Computed values

According to MACE-MPA-0 (machine-learned potential), KBaFe4As4 (space group C2/m) has a volume of 19 Å³ per atom.

At the DFT (PBEsol) level, TiTaWCo9 (space group P3m1, No. 156) (+2.4% uniaxial deformation along [0001]) shows a volume of 11 Å³ per atom.

According to DFT (PBEsol), HfNb3 (space group P2/m, No. 10) has a volume of 18 Å³ per atom.

At the DFT-LDA level, HfSnS4 (space group P-3m1, No. 164) shows a volume of 21 Å³ per atom.